Simulation summary

[DFT-LDA] orthorhombic perovskite MgGeO₃: me* = 0.39 m₀